With G0W0@ωB97X-D3(BJ)//ωB97X-D3(BJ), we obtain for gaseous GaEt2Cl (name: chlorodiethylgallium) (remark: not checked against measurements) a binding energy of occupied level 14 (counted from the highest, with levels of like energy grouped) of 24.2 eV, a binding energy of occupied level 15 (counted from the highest, with levels of like energy grouped) of 26.2 eV and a binding energy of occupied level 16 (counted from the highest, with levels of like energy grouped) of 26.2 eV.

With G0W0@ωB97X-D3(BJ)//ωB97X-D3(BJ), we obtain for gaseous AlMe2(OEt) (name: ethoxodimethylaluminium) (remark: not checked against measurements) a binding energy of occupied level 14 (counted from the highest, with levels of like energy grouped) of 30.2 eV.

With G0W0@ωB97X-D3(BJ)//ωB97X-D3(BJ), we obtain for gaseous SbH(iPr)2 (name: hydridodiisopropylantimony) (remark: not checked against measurements) a binding energy of occupied level 14 (counted from the highest, with levels of like energy grouped) of 24.7 eV.

Calculations on gaseous SnMe3(NEt2) (name: (diethylamido)trimethyltin) with G0W0@ωB97X-D3(BJ)//ωB97X-D3(BJ) (remark: not checked against measurements) yield a binding energy of occupied level 14 (counted from the highest, with levels of like energy grouped) of 18.9 eV, a binding energy of occupied level 15 (counted from the highest, with levels of like energy grouped) of 20.3 eV, a binding energy of occupied level 16 (counted from the highest, with levels of like energy grouped) of 21.8 eV, a binding energy of occupied level 17 (counted from the highest, with levels of like energy grouped) of 22.4 eV, a binding energy of occupied level 18 (counted from the highest, with levels of like energy grouped) of 22.6 eV and a binding energy of occupied level 19 (counted from the highest, with levels of like energy grouped) of 24.1 eV.